Computed values

Q: What does HSE06 give for substitutional iron on the yttrium site in cubic Y₂O₃ (space group Ia-3, #206) (charge 0, spin 5/2, on the Y site with 6 O at a mean 2.28 Å, about S6 symmetry, nucleus: Y with 6 O at 2.25 to 2.32 Å, 3.44 Å from the atom with the most spin, mean of 6 alike) (remark: hardly checked against measurements for such a metal; the isotropic part lacks core polarization)?
A: The yttrium-89 principal hyperfine coupling closest to zero is -0.43 MHz, the yttrium-89 principal hyperfine coupling of intermediate magnitude is -0.51 MHz and the ⁸⁹Y HFC principal value (largest in magnitude) is -0.83 MHz.